Calculated properties

compound, space group, case, method, result
SrAg, Pnma, "r2SCAN structure, axes b < c < a", r²SCAN + spin-orbit coupling, "resistivity–mean free path product for transport along a, constant-λ approximation 20.7 ×10⁻¹⁶ Ω m²; resistivity–mean free path product for transport along b, constant-λ approximation 18.0 ×10⁻¹⁶ Ω m²; ρλ along the c axis at constant λ 31.7 ×10⁻¹⁶ Ω m²; resistivity × mean free path (constant MFP, based on direction-averaged conductivity) 22.1 ×10⁻¹⁶ Ω m²"
rhombohedral Li2AgGe, "R-3m, #166", r2SCAN structure, HSE, "resistivity–mean free path product for transport along a, constant-λ approximation 17.1 ×10⁻¹⁶ Ω m²; ρλ along the c axis at constant λ 75.5 ×10⁻¹⁶ Ω m²; resistivity × mean free path (constant MFP, based on direction-averaged conductivity) 23.1 ×10⁻¹⁶ Ω m²"